Computed values

gaseous ZrCpF, name: (cyclopentadienyl)fluorozirconium by ωB97M-V//ωB97X-D3(BJ) (remark: the singlet is spin-contaminated, so the true gap is probably about twice this) => electronic energy of the singlet state with respect to the triplet state 0.11 eV
gaseous Rh(N2)⁺, triplet, cation of: (dinitrogen)rhodium by r²SCAN-D4//ωB97X-D3(BJ) (remark: the singlet is spin-contaminated, so the true gap is probably about twice this) => electronic energy of the singlet state with respect to the triplet state 0.48 eV
gaseous Se(iPr)⁺, triplet, cation of: isopropylselenium by PBE0-D3(BJ)//ωB97X-D3(BJ) (remark: the singlet is spin-contaminated, so the true gap is probably about twice this) => electronic energy of the singlet state with respect to the triplet state 0.38 eV
gaseous Ge(SH)⁻, triplet, anion of: (sulfanyl)germanium by B2GP-PLYP-D3(BJ)//ωB97X-D3(BJ) (remark: the singlet is spin-contaminated, so the true gap is probably about twice this) => electronic energy of the singlet state with respect to the triplet state 0.20 eV
gaseous Ru(acac)⁺, triplet, cation of: (acetylacetonato)ruthenium by PBE0-D3(BJ)//ωB97X-D3(BJ) (remark: the singlet is spin-contaminated, so the true gap is probably about twice this) => electronic energy of the singlet state with respect to the triplet state 0.38 eV
gaseous NbCl2⁺, triplet, cation of: niobium dichloride by B2GP-PLYP-D3(BJ)//ωB97X-D3(BJ) (remark: the singlet is spin-contaminated, so the true gap is probably about twice this) => electronic energy of the singlet state with respect to the triplet state 0.32 eV
gaseous MoOCl(OiPr), name: chloro(isopropoxo)oxomolybdenum by PBE0-D3(BJ)//ωB97X-D3(BJ) (remark: the singlet is spin-contaminated, so the true gap may differ much) => electronic energy of the singlet state with respect to the triplet state 0.24 eV
gaseous Al(PH3)⁻, triplet, anion of: (phosphine)aluminium by PBE0-D3(BJ)//ωB97X-D3(BJ) (remark: the singlet is spin-contaminated, so the true gap is probably about twice this) => electronic energy of the singlet state with respect to the triplet state 0.14 eV
gaseous Ir(EtCp)(CO), name: carbonyl(ethylcyclopentadienyl)iridium by ωB97M-V//ωB97X-D3(BJ) (remark: the singlet is spin-contaminated, so the true gap may differ much; a ground state's spin is unsure) => electronic energy of the singlet state with respect to the triplet state 0.07 eV
gaseous MoCl5(SMe2)⁻, triplet, anion of: pentachloro(dimethyl sulfide)molybdenum by r²SCAN-D4//ωB97X-D3(BJ) (remark: the singlet is spin-contaminated, so the true gap is probably about twice this) => electronic energy of the singlet state with respect to the triplet state 0.36 eV
gaseous ZrI⁻, triplet, anion of: zirconium monoiodide by PBE0-D3(BJ)//ωB97X-D3(BJ) (remark: the singlet is spin-contaminated, so the true gap is probably about twice this) => electronic energy of the singlet state with respect to the triplet state 0.28 eV
gaseous IrCl(PF3), name: chloro(trifluorophosphine)iridium by B2GP-PLYP-D3(BJ)//ωB97X-D3(BJ) (remark: the singlet is spin-contaminated, so the true gap may differ much) => electronic energy of the singlet state with respect to the triplet state 0.14 eV
gaseous Zr(OiPr)⁺, triplet, cation of: isopropoxozirconium by PBE0-D3(BJ)//ωB97X-D3(BJ) (remark: the singlet is spin-contaminated, so the true gap is probably about twice this) => electronic energy of the singlet state with respect to the triplet state 0.23 eV
gaseous OsI3⁺, triplet, cation of: osmium triiodide by r²SCAN-D4//ωB97X-D3(BJ) (remark: the singlet is spin-contaminated, so the true gap is probably about twice this) => electronic energy of the singlet state with respect to the triplet state 0.27 eV
gaseous IrMeF3⁻, triplet, anion of: trifluoro(methyl)iridium by ωB97M-V//ωB97X-D3(BJ) (remark: the singlet is spin-contaminated, so the true gap is probably about twice this) => electronic energy of the singlet state with respect to the triplet state 0.39 eV
gaseous C2F⁺, triplet, cation of: fluoroethynyl radical by B2GP-PLYP-D3(BJ)//ωB97X-D3(BJ) (remark: the singlet is spin-contaminated, so the true gap is probably about twice this) => electronic energy of the singlet state with respect to the triplet state 0.31 eV
gaseous WCl2(OH)⁺, triplet, cation of: dichloro(hydroxo)tungsten by PBE0-D3(BJ)//ωB97X-D3(BJ) (remark: the singlet is spin-contaminated, so the true gap may differ much; a ground state's spin is unsure) => electronic energy of the singlet state with respect to the triplet state 0.13 eV
gaseous Si(OMe)⁻, triplet, anion of: methoxosilicon by r²SCAN-D4//ωB97X-D3(BJ) (remark: the singlet is spin-contaminated, so the true gap is probably about twice this) => electronic energy of the singlet state with respect to the triplet state 0.15 eV
gaseous Rh(hfac), name: (hexafluoroacetylacetonato)rhodium by r²SCAN-D4//ωB97X-D3(BJ) (remark: the singlet is spin-contaminated, so the true gap may differ much; a ground state's spin is unsure) => electronic energy of the singlet state with respect to the triplet state 0.02 eV
gaseous OsMe⁻, triplet, anion of: methylosmium by r²SCAN-D4//ωB97X-D3(BJ) (remark: the singlet is spin-contaminated, so the true gap is probably about twice this; a ground state's spin is unsure) => electronic energy of the singlet state with respect to the triplet state 0.42 eV
gaseous Ge(OEt)⁻, triplet, anion of: ethoxogermanium by PBE0-D3(BJ)//ωB97X-D3(BJ) (remark: the singlet is spin-contaminated, so the true gap is probably about twice this) => electronic energy of the singlet state with respect to the triplet state 0.21 eV
gaseous SeF⁺, triplet, cation of: selenium monofluoride by B2GP-PLYP-D3(BJ)//ωB97X-D3(BJ) (remark: the singlet is spin-contaminated, so the true gap is probably about twice this) => electronic energy of the singlet state with respect to the triplet state 0.42 eV
gaseous NbH3, name: niobium trihydride by ωB97M-V//ωB97X-D3(BJ) (remark: the singlet is spin-contaminated, so the true gap is probably about twice this; a structure keeps a stray imaginary mode) => electronic energy of the singlet state with respect to the triplet state 0.30 eV
gaseous Sn(OEt)⁻, triplet, anion of: ethoxotin by r²SCAN-D4//ωB97X-D3(BJ) (remark: the singlet is spin-contaminated, so the true gap is probably about twice this) => electronic energy of the singlet state with respect to the triplet state 0.19 eV
gaseous OsMe2, name: dimethylosmium by r²SCAN-D4//ωB97X-D3(BJ) (remark: the singlet is spin-contaminated, so the true gap is probably about twice this) => electronic energy of the singlet state with respect to the triplet state 0.35 eV
gaseous Sn(hmds)⁻, triplet, anion of: (bis(trimethylsilyl)amido)tin by PBE0-D3(BJ)//ωB97X-D3(BJ) (remark: the singlet is spin-contaminated, so the true gap is probably about twice this) => electronic energy of the singlet state with respect to the triplet state 0.21 eV
gaseous CrOBr3⁻, triplet, anion of: tribromooxochromium by B2GP-PLYP-D3(BJ)//ωB97X-D3(BJ) (remark: the singlet is spin-contaminated, so the true gap is probably about twice this) => electronic energy of the singlet state with respect to the triplet state 0.33 eV
gaseous MoMe5⁻, triplet, anion of: pentamethylmolybdenum by r²SCAN-D4//ωB97X-D3(BJ) (remark: the singlet is spin-contaminated, so the true gap is probably about twice this) => electronic energy of the singlet state with respect to the triplet state 0.46 eV
gaseous Zr(OMe)⁻, triplet, anion of: methoxozirconium by r²SCAN-D4//ωB97X-D3(BJ) (remark: the singlet is spin-contaminated, so the true gap is probably about twice this) => electronic energy of the singlet state with respect to the triplet state 0.14 eV
gaseous TiI⁺, triplet, cation of: titanium monoiodide by r²SCAN-D4//ωB97X-D3(BJ) (remark: the singlet is spin-contaminated, so the true gap is probably about twice this) => electronic energy of the singlet state with respect to the triplet state 0.52 eV
gaseous TiOCl⁻, triplet, anion of: chlorooxotitanium by B2GP-PLYP-D3(BJ)//ωB97X-D3(BJ) (remark: the singlet is spin-contaminated, so the true gap is probably about twice this) => electronic energy of the singlet state with respect to the triplet state 0.16 eV
gaseous MoH4, name: molybdenum tetrahydride by ωB97M-V//ωB97X-D3(BJ) (remark: the singlet is spin-contaminated, so the true gap is probably about twice this) => electronic energy of the singlet state with respect to the triplet state 0.43 eV